a free-standing (101) film of 3 cation layers cut from tetragonal (P42/nmc) ZrO2, indexed on a 3.6 × 3.6 × 5.2 Å cell, bare by HSE06 on r2SCAN+rVV10 geometries (remark: not checked against measurements; the k-mesh can miss a band edge) → χ (bulk CBM, two-surface average) 2.58 eV
a free-standing (100) film of 8 cation layers cut from monoclinic (P21/c) HfO2, bare by r2SCAN+rVV10 (remark: not checked against measurements; the k-mesh can miss a band edge) → χ (bulk CBM, two-surface average) 3.37 eV